Ga2AlSbAs2 (I-4m2) | DFT (PBE) | volume 26 Å³ per atom